DFT results

formula, space group, case, method, total energy per atom referenced to zero strain [meV atom⁻¹], stress in shear [GPa]
BaSrZr2O6, Amm2, +3.38% shear strain between [100] and [010], PBEsol, 4.002, 2.629